First-principles data

compound  space group  system  method  remark  result  experiment
Pb2Mg2SSe3  P4mm  at 3 GPa  HSE06  -  theoretical E_gap 1.43 eV  -
In3Cu2Co2Sb3  P3m1  -  LDA  -  theoretical E_gap 0.00 eV  -
Ga6MgZr  C2/m  P4/mmm order  r2SCAN  -  electronic DOS in a window of about ±0.4 eV centered on the Fermi energy 0.368 states/eV per atom  -
AlCsS2  R-3m  -  PBEsol  -  harmonic mean of the directional hole effective masses 0.572 m_0  -
CaNPb2Sb  P4/mmm  -  OFR2  -  electronic DOS in a window of about ±0.2 eV centered on the Fermi energy 0.377 states/eV per atom  -
K8NaLi3Sb4  Imm2  -  PBEsol  -  me* 0.14 m_0  -
Cu4GeMg2S6Se2Si  Cm  at 20 GPa  LAK  -  me* 0.47 m_0  -
Mo2SSe3  P3m1  +3% biaxial strain in the (0001) plane  GFN1-xTB (tight binding)  doubtful: it relaxed to a cell whose proportions differ from the given one's by over 8%  V/N 20.6 Å³ per atom  -
SiU3  I4/mcm  +3.6% biaxial strain in the (100) plane, other dimensions held  GAM  -  theoretical E_gap 0.00 eV  unstrained SiU3 (I4/mcm): band gap 0 eV (metallic, no gap)
Cd2HgTe4Zn  Cm  -  HSE06  -  ΔEf -0.51 eV/atom  -
Al2As3Ga2Sb  R3m  -  PBEsol  -  lowest zone-center optical phonon frequency (negative if imaginary) 42.63 cm^-1  -
V3W5  Cmmm  -  LDA  doubtful: it includes the strain energy of another functional's geometry  ΔEf -0.08 eV/atom  -